First-principles data

formula & system & method & remark & smallest pseudocubic lattice constant [Å] & middle pseudocubic lattice parameter [Å] & maximum pseudocubic lattice parameter [Å] \\
\hline
C-doped antipolar Pbca Hf0.5Zr0.5O2 (3.12% of anion sites) with charge-compensating vacancies on 3.12% of the O sites & relaxed lattice parameters and positions (zero stress), one Hf16Zr16C2O60 SQS, no configurational averaging & DFT-PBEsol & not checked against measurements & 5.038 & 5.082 & 5.210 \\
Sr-substituted Pbca ZrO2 (3.12% of cation sites) carrying both compensating (1.56%) and uncompensated (3.12%) vacancies on the O sublattice & relaxed lattice parameters and positions (zero stress), one Zr31SrO61 SQS, no configurational averaging & DFT-PBEsol & not checked against measurements & 5.023 & 5.083 & 5.248 \\
europium-doped Hf0.5Zr0.5O2, antipolar orthorhombic phase (Pbca), 12.5% of cation sites doped, 3.12% of oxygen sites vacant as compensation & relaxed lattice parameters and positions (zero stress), one Hf14Zr14Eu4O62 SQS, no configurational averaging & DFT-PBEsol & not checked against measurements & 5.069 & 5.130 & 5.262 \\
ZrO2:Y,Gd (antipolar Pbca, Y = 3.12% of cations, Gd = 3.12% of cations, compensating V_O = 1.56% of O sites) & relaxed lattice parameters and positions (zero stress), one Zr30YGdO63 SQS, no configurational averaging & DFT-PBEsol & not checked against measurements & 5.039 & 5.101 & 5.261 \\
monoclinic ZrO2 (P21/c) alloyed with Ba and Mo at 3.12% and 3.12% of the metal sites, respectively & relaxed lattice parameters and positions (zero stress), one Zr30BaMoO64 SQS, no configurational averaging & DFT (LDA) & not checked against measurements & 5.097 & 5.204 & 5.220 \\
antipolar orthorhombic (Pbca) HfO2 with N on 3.12% of the anion sites and H on 3.12% of the anion sites & no external stress, supercell composition Hf32O60N2H2 & DFT (LDA) & not checked against measurements & 4.951 & 5.017 & 5.172 \\
aluminum-doped ZrO2, antipolar orthorhombic phase (Pbca), 12.5% of cation sites doped, 3.12% of oxygen sites vacant as compensation & epitaxially strained to the (111) plane of the polar phase at +2% biaxial strain, in its own lowest-energy orientation, single Zr28Al4O62 SQS & DFT (LDA) & not checked against measurements; the antipolar phase is strongly distorted & 5.036 & 5.064 & 5.108 \\
tetragonal (P42/nmc) HfO2 with Ho on 6.25% of the cation sites and compensating vacancies on 1.56% of the O sites & stress-free, one quasi-random Hf30Ho2O63 cell & DFT (LDA) & not checked against measurements & 5.019 & 5.029 & 5.082 \\
Pr-doped monoclinic Hf0.5Zr0.5O2 (P21/c) with Pr on 12.5% of cation sites and charge-compensating vacancies on 3.12% of O sites & relaxed lattice parameters and positions (zero stress), one Hf14Zr14Pr4O62 SQS, no configurational averaging & DFT-PBEsol & not checked against measurements & 5.181 & 5.239 & 5.327 \\
polar orthorhombic (Pca21) HfO2 with Sn on 6.25% of the cation sites & clamped to the polar phase's (001) plane at 0% biaxial strain, in its own lowest orientation, one quasi-random Hf30Sn2O64 cell & DFT (LDA) & not checked against measurements & 4.977 & 5.001 & 5.186 \\
nonpolar orthorhombic Pbcn ZrO2 co-doped with 3.12% Sc on the cation sublattice and 1.56% Cl on the anion sublattice & relaxed lattice parameters and positions (zero stress), one Zr31ScO63Cl SQS, no configurational averaging & DFT-PBEsol & not checked against measurements & 4.991 & 5.216 & 5.691 \\
polar orthorhombic (Pca21) HfO2 with Er on 6.25% of the cation sites and compensating vacancies on 1.56% of the O sites & epitaxially strained to the (111) plane of the polar phase at -2% biaxial strain, in its own lowest-energy orientation, single Hf30Er2O63 SQS & DFT-PBEsol & not checked against measurements & 5.008 & 5.039 & 5.192 \\
ZrO2 in the tetragonal P42/nmc structure with Na replacing 6.25% of the cations, charge-balanced by vacancies on 4.69% of the O sites & relaxed lattice parameters and positions (zero stress), one Zr30Na2O61 SQS, no configurational averaging & DFT-PBEsol & not checked against measurements & 5.085 & 5.087 & 5.135 \\
thulium-doped ZrO2, antipolar orthorhombic phase (Pbca), 12.5% of cation sites doped, 3.12% of oxygen sites vacant as compensation & relaxed lattice parameters and positions (zero stress), one Zr28Tm4O62 SQS, no configurational averaging & DFT (LDA) & not checked against measurements & 5.040 & 5.077 & 5.201 \\
antipolar orthorhombic (Pbca) Hf0.5Zr0.5O2 with uncompensated vacancies on 3.12% of the O sites & clamped to the polar phase's (001) plane at -2% biaxial strain, in its own lowest orientation, one quasi-random Hf16Zr16O62 cell & DFT-PBEsol & not checked against measurements & 4.935 & 5.134 & 5.232 \\
aluminum and tantalum co-doped tetragonal-phase Hf0.5Zr0.5O2 (P42/nmc), at 6.25% and 6.25% of cation sites, respectively & epitaxially strained to the (001) plane of the polar phase at 0% biaxial strain, in its own lowest-energy orientation, single Hf14Zr14Al2Ta2O64 SQS & DFT (r2SCAN) & not checked against measurements; the tetragonal cell is distorted, and is tetragonal only on average & 5.010 & 5.068 & 5.274 \\
tetragonal (P42/nmc) ZrO2 with V on 6.25% of the cation sites and N on 3.12% of the anion sites & stress-free, one quasi-random Zr30V2O62N2 cell & DFT-PBEsol & not checked against measurements & 5.063 & 5.066 & 5.192 \\
tetragonal (P42/nmc) Hf0.5Zr0.5O2 with Si on 3.12% of the cation sites and Ce on 3.12% of the cation sites & stress-free, one quasi-random Hf15Zr15SiCeO64 cell & DFT (r2SCAN) & not checked against measurements; the tetragonal cell is distorted, and is tetragonal only on average & 5.086 & 5.087 & 5.239 \\
HfO2:Ce (Pca2₁, Ce on 12.5% of cation sites) & epitaxially strained to the (001) plane of the polar phase at 0% biaxial strain, in its own lowest-energy orientation, single Hf28Ce4O64 SQS & DFT (r2SCAN) & not checked against measurements & 5.085 & 5.121 & 5.289 \\
antipolar orthorhombic (Pbca) Hf0.25Zr0.75O2 with Sc on 12.5% of the cation sites and compensating vacancies on 3.12% of the O sites & stress-free, one quasi-random Zr21Hf7Sc4O62 cell & DFT (LDA) & not checked against measurements & 4.988 & 5.049 & 5.157 \\
beryllium-doped Hf0.5Zr0.5O2, antipolar orthorhombic phase (Pbca), 3.12% of cation sites doped, 1.56% of oxygen sites vacant as compensation & epitaxially strained to the (001) plane of the polar phase at +2% biaxial strain, in its own lowest-energy orientation, single Zr16Hf15BeO63 SQS & DFT-PBEsol & not checked against measurements & 4.929 & 5.133 & 5.342 \\
orthorhombic antipolar ZrO2 (space group No. 61, Pbca) containing silicon on 3.12% and tin on 3.12% of its cation sites & relaxed lattice parameters and positions (zero stress), one Zr30SiSnO64 SQS, no configurational averaging & r²SCAN+rVV10 & not checked against measurements & 5.021 & 5.081 & 5.239 \\
calcium-doped HfO2, antipolar orthorhombic phase (Pbca), 6.25% of cation sites doped, 3.12% of oxygen sites vacant as compensation & epitaxially strained to the (001) plane of the polar phase at +2% biaxial strain, in its own lowest-energy orientation, single Hf30Ca2O62 SQS & DFT (LDA) & not checked against measurements & 4.884 & 5.080 & 5.294 \\
Pbcn-phase Hf0.5Zr0.5O2 with Sc and V substituting 9.38% and 9.38% of the cations, respectively & relaxed lattice parameters and positions (zero stress), one Hf13Zr13Sc3V3O64 SQS, no configurational averaging & DFT-PBEsol & not checked against measurements & 4.895 & 5.153 & 5.670 \\